Ge2V2Te5 (P-3m1)
functional: rVV10
remark: without LO-TO splitting
highest zone-center phonon: 177 cm⁻¹

PbC2SiO8 (P3m1)
functional: SevenNet-0 (machine-learned potential)
remark: without LO-TO splitting
highest zone-center phonon: 1560 cm⁻¹